First-principles data

NbNi3 [P63/mmc], (0001) surface, 8.5 Å film; r²SCAN; WF 4.86 eV
Ca2PdH4 (calcium palladium hydride) [I4/mmm], (100) surface, 7.0 Å thick film; vdW-DF-cx; E_vac − E_CBM 3.01 eV
C15 TiCo2 [Fd-3m], Cu substituting for Co, 1 in 16; GGA-PBEsol; ΔE_sub 0.64 eV
2H delafossite YCuO2, Br substitutional on O, substitution level 1/16; SevenNet-0 (machine-learned potential); ΔE_sub 2.81 eV
(11-20) ordered CdS0.75Te0.25 surface [R3m], 8.5 Å thick film; HSE; ionization energy 6.11 eV
(101) U2N2Te surface [I4/mmm], 11.0 Å thick film; HSE (remark: doubtful); E_vac − E_CBM 1.63 eV
ordered Hf0.6Zr0.4N [Cm], neutral missing Hf atom (site 2 of 3), supercell size: 30 atoms, reference: pure elements; optB88-vdW (remark: doubtful: it includes the strain energy of another functional's geometry); formation energy 3.14 eV
(010) InAl3P3As surface [Cm], 6.0 Å thick film; GGA-PBEsol; E_vac − E_CBM 5.06 eV
TaSe2 [Cmce]; r2SCAN+D3(BJ); D(E) averaged from about 0.4 eV below to about 0.4 eV above EF 0.635 states/eV per atom
α-SrSiO3 [C2/c], Co substitutional on Si (site 2 of 2), substitution level 1/6; GGA-PBEsol (remark: doubtful); ΔE_sub 7.05 eV
(100) double perovskite Sr2CuOsO6 surface, 8.0 Å thick film; HSE; highest spin magnetic moment among all atomic sites 0.675 μB
BaPdGe2 (barium palladium germanide) [R-3m], (10-10) surface, 12.4 Å thick film; HSE12s; D(E) averaged from about 0.2 eV below to about 0.2 eV above EF 0.237 states/eV per atom
HfTi2N [Cmmm], (100) surface, 11.4 Å film; r²SCAN; D(E) averaged from about 0.2 eV below to about 0.2 eV above EF 0.660 states/eV per atom
Ni2PtAg5 intermetallic [Cmmm]; r²SCAN; B0 134 GPa
Mo3Sb (molybdenum antimonide) [Pm-3n]; SevenNet-0 (machine-learned potential); VRH shear modulus G 58.98 GPa; Hill-averaged Young's modulus 161.4 GPa; elastic stiffness c11 342.1 GPa; elastic stiffness c12 136.3 GPa; elastic stiffness c44 39.92 GPa; maximum zone-centre phonon frequency ω_max of the modelled cell 231.2 cm^-1
CaGeTe2 [R-3m], P substitutional on Te, substitution level 1/14; GGA-PBEsol; ΔE_sub 1.28 eV
NiIn6Bi2 [P-62m], (10-10) surface, 13.8 Å film; LDA; WF 4.26 eV
Ta4W3 [R-3m], Zr substituting for Ta (next to 4 Ta and 4 W), 1 in 16; HSE; ΔE_sub 0.91 eV
CrIr4 intermetallic [I4/m], (001) surface, 3.8 Å thick film; LDA+SOC (remark: doubtful); net spin moment 0.47 μB/atom
TiSn3S6Te2 [P3m1], Cl substitutional on S (site 3 of 6), substitution level 1/24; OFR2 (remark: doubtful); D(E) averaged from about 0.4 eV below to about 0.4 eV above EF 0.352 states/eV per atom
LaCu2GaGe (lanthanum copper gallium germanide) [I4mm], neutral missing Cu atom, 25-atom supercell; HSE; D(E) averaged from about 0.4 eV below to about 0.4 eV above EF 0.330 states/eV per atom
MnAl intermetallic [Pm-3m]; LDA; D(E) averaged from about 0.4 eV below to about 0.4 eV above EF 1.162 states/eV per atom; spin polarization near EF -65.48 %; highest spin magnetic moment among all atomic sites 1.912 μB; vs expt.: MnAl (τ, P4/mmm): ordered moment 1.94 μB (for Mn)
LaRu4Cu3O12 (lanthanum ruthenium copper oxide) [Im-3], N substitutional on O, substitution level 1/24; SG4; D(E) averaged from about 0.4 eV below to about 0.4 eV above EF 0.724 states/eV per atom
SnSi5C3Ge3 [Pmm2], As substitutional on C (site 1 of 3), substitution level 1/12; MS-PBEl; D(E) averaged from about 0.4 eV below to about 0.4 eV above EF 0.085 states/eV per atom
Ta11Ru intermetallic [C2/m], neutral missing Ta atom (site 4 of 5), Ta-rich limit, 24-atom supercell; MACE-MPA-0 (machine-learned potential); formation energy 3.34 eV
BaSr3Zr4O12 (barium strontium zirconium oxide) [Pm], neutral missing O atom (site 3 of 8), supercell size: 40 atoms, reference: pure elements; MACE-MPA-0 (machine-learned potential); formation energy 5.91 eV
CoB (cobalt boride) [Pnma]; LDA; D(E) averaged from about 0.4 eV below to about 0.4 eV above EF 0.390 states/eV per atom
RbCeS2 (rubidium cerium sulfide) [R-3m]; r²SCAN; highest spin magnetic moment among all atomic sites 0.980 μB
Hf2TiN2O3 [Amm2], neutral missing Hf atom (site 1 of 3), supercell size: 48 atoms, reference: pure elements; GGA-PBEsol (remark: doubtful: two programs disagree under PBEsol); formation energy 13.17 eV
KPbP (potassium lead phosphide) [P6_3mc]; SevenNet-0 (machine-learned potential); elastic stiffness c44 8.96 GPa; Poisson's ratio (Voigt–Reuss–Hill average) 0.268
TiTaMoCo intermetallic [F-43m], (110) surface, 4.3 Å thick film; N12; calculated energy band gap 0.00 eV
Y6AsS5 [C2/m]; HSE; volume 21.5 Å³/atom